Relaxed structures from a DFT study of the gas-phase protolysis RuF5 + CH3CH(CH3)OH → Ru(CH3CH(CH3)O)F4 + HF

They can include metastable forms and fragments. Learned potentials proposed many of the starting structures.

A free molecule (3 C, 4 F, 7 H, 1 O and 1 Ru atoms, quartet), relaxed in ωB97X-D3(BJ):
16
pbc="F F F"
Ru 0.084 -2.034 -0.938
C -1.25 1.218 0.05
H -1.16 2.293 -0.17
H -1.763 1.098 1.016
H -1.853 0.752 -0.742
C 0.136 0.602 0.103
H 0.644 0.695 -0.868
C 1.027 1.129 1.215
H 2.002 0.621 1.207
H 1.191 2.207 1.063
H 0.552 0.982 2.196
O -0.021 -0.834 0.377
F -0.805 -1.036 -2.216
F 1.671 -1.397 -1.643
F 1.016 -3.34 -0.042
F -1.472 -2.958 -0.607

A free molecule (3 C, 4 F, 7 H, 1 O and 1 Ru atoms, doublet), relaxed in ωB97X-D3(BJ):
16
pbc="F F F"
Ru -0.767 -0.634 1.961
C 0.109 -0.847 -1.404
H 0.036 -1.81 -0.88
H 0.889 -0.936 -2.175
H -0.848 -0.624 -1.9
C 0.484 0.264 -0.439
H 1.4 0.006 0.107
C 0.588 1.64 -1.076
H -0.349 1.908 -1.586
H 1.402 1.631 -1.817
H 0.814 2.407 -0.321
O -0.602 0.395 0.544
F 0.035 0.039 3.408
F -2.361 0.27 2.376
F -1.672 -2.138 1.633
F 0.843 -1.571 1.569

The reactants' complex (3 C, 5 F, 8 H, 1 O and 1 Ru atoms, quartet), relaxed in ωB97X-D3(BJ):
18
pbc="F F F"
Ru 0.313 -2.16 -0.588
F -0.229 -1.339 -2.153
F 1.93 -1.29 -0.715
F 0.884 -3.639 -1.45
F -1.412 -2.773 -0.339
F 0.789 -2.817 1.054
C 1.065 1.323 0.961
H 0.657 1.413 1.98
H 1.894 0.603 0.968
H 1.459 2.303 0.651
C -0.011 0.886 -0.011
H 0.394 0.789 -1.029
C -1.249 1.761 -0.019
H -1.697 1.823 0.986
H -0.973 2.78 -0.329
H -1.999 1.388 -0.735
O -0.424 -0.483 0.384
H -1.39 -0.568 0.383
